Computed values

Au1 Cu1 Mg1 Y1 (F-43m) by r²SCAN => Im ε_inter at ħω = 0.5 eV 79, Im ε_inter at ħω = 0.75 eV 44, Im ε_inter at ħω = 1 eV 20, Im ε_inter at ħω = 1.25 eV 11, Im ε_inter at ħω = 1.5 eV 7.9, Im ε_inter at ħω = 2 eV 4.9
CaIr2Ga2 (P4/nmm) by r²SCAN => volume 18.2 Å3/atom
Na4 Np3 Pu1 S8 (R-3m) by r²SCAN => in-plane (ab) hole effective mass 1.0 m₀
Fe5 Ga2 Mn5 (C2/m) by r²SCAN => 4p orbital population per Ga atom (occupied states) 2.7, normalized first moment of the occupied Ga 4p projected density of states about EF -3.86 eV
As2 Ba2 Mn1 O8 (P2_1/c) by r2SCAN+U => 5p orbital population per Ba atom (occupied states) 5.9, VBM-referenced center of mass of the occupied Ba 5p partial DOS -11.52 eV, 3d orbital population per Mn atom (occupied states) 5.2, VBM-referenced center of mass of the occupied Mn 3d partial DOS -2.13 eV, 4s orbital population per As atom (occupied states) 0.5, VBM-referenced center of mass of the occupied As 4s partial DOS -8.97 eV
Sr1 Te6 Y5 (C2/m) by r2SCAN+rVV10 => shortest Y–Te bond length 3.05 angstrom, shortest Sr–Te bond length 3.16 angstrom
Ca1 Mg2 Zn9 (R-3m) by r²SCAN => electronic density of states at the Fermi level N(EF) 0.27 per eV per atom
Ag3 La2 Mg1 (P-3m1) by r²SCAN => mean Bader atomic volume of lanthanum 23.8 Å3, mean Bader atomic volume of magnesium 9.5 Å3, mean Bader atomic volume of silver 31.1 Å3
Co1 Sc1 Si2 (Pnma) by r²SCAN => σ_abs/V for a small spherical nanoparticle in water at λ = 400–700 nm 11 μm²/μm³, σ_abs/V for a small spherical nanoparticle in water at λ = 700–1350 nm 3.3 μm²/μm³
Au3 Pt1 (C2/m) by r²SCAN => electronic density of states at the Fermi level N(EF) 0.37 per eV per atom
La5 Sc1 (R32) by r²SCAN => La–La nearest-neighbor distance 3.48 angstrom, shortest La–Sc bond length 3.57 angstrom
ordered Rb0.5Li0.5MnBr3 (C2/c) by r2SCAN+U+rVV10 => energy above the ground-state hull 97 meV per atom, volumetric mass density 3.46 g cm⁻³
diprotactinium pentoxide (C2/c) by r2SCAN + spin-orbit coupling => VB spin splitting 0.00 meV, valence-band spin-splitting constant 0.00 eV Å, conduction-band spin splitting Δc 0.00 meV, coefficient α of the linear-in-k spin splitting in the conduction band 0.00 eV Å
Bi1 Cu1 Sr1 Te3 (P2_1/m) by r2SCAN+rVV10 => energy above the ground-state hull 53 meV per atom, cohesive energy of the solid 3.44 eV per atom, volumetric mass density 6.53 g cm⁻³, ΔEf with SOC -0.709 eV per atom
lithium orthoantimonate (P2/c) by r²SCAN => ⟨q_Bader⟩(Li) 0.90 e, ⟨q_Bader⟩(Sb) 3.00 e, ⟨q_Bader⟩(O) -1.43 e
Au1 Co1 Ge2 La1 (I-4m2) by r²SCAN => C11 175 GPa, C12 51.7 GPa, C13 76.9 GPa, C33 173 GPa, C44 71.9 GPa, C66 51.4 GPa
Cl1 F6 Pu2 (Immm) by r2SCAN+U => electronic density of states at the Fermi level N(EF) 0.67 per eV per atom
Nb3 Ru4 V1 (P4/mmm) by r²SCAN => principal component of the electric field gradient at the vanadium site 0.86 ×10²¹ V/m², EFG asymmetry parameter η at the V site 0.00, V NQCC (absolute value) 1.08 MHz, frequency of the uppermost V NQR line 0.231 MHz
LaRuSi3 (I4mm) by r²SCAN => Drude plasma energy ħΩ_p 4.29 eV, RMS Fermi velocity 5.84 ×10⁵ m/s, ρ0λ product 16.9 ×10⁻¹⁶ Ω m², smallest principal plasma frequency 3.85 eV, largest principal value of ωp 5.05 eV, ρ0λ along the best axis 12.4 ×10⁻¹⁶ Ω m²
Ag3 S3 Y1 (R-3) by r²SCAN => in-plane (ab) hole effective mass 1.1 m₀, m*h,∥c 0.43 m₀
LaPt2Cu (R-3m) by r²SCAN => Drude plasma energy ħΩ_p 3.01 eV, RMS Fermi velocity 3.99 ×10⁵ m/s, ρ0λ product 22.8 ×10⁻¹⁶ Ω m², smallest principal plasma frequency 2.48 eV, largest principal value of ωp 3.85 eV, ρ0λ along the best axis 14.9 ×10⁻¹⁶ Ω m²
Ir5 Pd1 V2 (Amm2) by r²SCAN => net spin moment 0.00 μB per atom
Cs1 La1 O8 Te3 (P-1) by r²SCAN => volume 18.5 Å3/atom
ordered Ba0.25Sr0.5Ca0.25 (P2/m) by r²SCAN => Sr–Sr nearest-neighbor distance 4.07 angstrom, shortest Sr–Ca bond length 4.10 angstrom, Ba–Ba nearest-neighbor distance 4.16 angstrom
O10 Sr4 Zr3 (Pbca) by HSE06 => calculated energy band gap 5.30 eV
RbLi2AsS4 (I-42m) by r²SCAN => ab-plane effective electron mass 0.75 m₀, electron mass parallel to the c-axis 0.57 m₀
Cs2 F7 Pu2 (Cmmm) by r2SCAN+U => volume 21.5 Å3/atom
Al1 Ir2 Zr2 (Immm) by r²SCAN => Im ε_inter at ħω = 0.5 eV 39, Im ε_inter at ħω = 0.75 eV 52, Im ε_inter at ħω = 1 eV 34, Im ε_inter at ħω = 1.25 eV 28, Im ε_inter at ħω = 1.5 eV 21, Im ε_inter at ħω = 2 eV 11
Cl7 Ga2 K1 (Pna2_1) by r2SCAN+rVV10 => electron mass parallel to the c-axis 0.59 m₀, b-axis electron effective mass 0.63 m₀, electron effective mass me* along the a direction 0.71 m₀
Tl2Np2ZrSe6 (C2/m) by r2SCAN+rVV10 => formation enthalpy -1.40 eV per atom
SmSbTe (P4/nmm) by r2SCAN+rVV10 => mean Bader atomic volume of samarium 19.3 Å3, mean Bader atomic volume of antimony 30.3 Å3, mean Bader atomic volume of tellurium 37.0 Å3
post-titanite CaGe2O5 by r²SCAN => n-type DOS effective mass 0.33 m₀, CB effective density of states at 300 K 4.8e+18 cm⁻³, gap to the next-higher conduction band 2.06 eV, hole eff. mass 6.4 m₀, valence-band density-of-states effective mass 13 m₀, Nv at 300 K 1.2e+21 cm⁻³